How well do first-principles methods describe Mn3Al2Ge3O12 (Ia-3d)?

Density: calculated: r2SCAN+U 4.96 g/cm³ | experiment: 4.984 g/cm³ (garnet, X-ray density); 4.95 g/cm³ (garnet, experimental density)